First-principles data

formula & space group & method & remark & NbSe$_{2}$–NbS$_{2}$ mixing energy (P$\bar{3}$m1 endmembers as reference) [meV/atom] \\
\hline
Nb$_{4}$SeS$_{7}$ & P3m1, No. 156 & r2SCAN-L & doubtful: it includes the strain energy of another functional's geometry & 0.209 \\